Calculated properties

Task: estimate the HSE06 result for LaBiInS₄Cl (Cm, #8) (remark: doubtful: it includes the strain energy of another functional's geometry).
Answer: energy of mixing ΔE_mix (reference states: Bi₂InS₄Cl and La₂InS₄Cl, both in space group C2/m) -17.80 meV per atom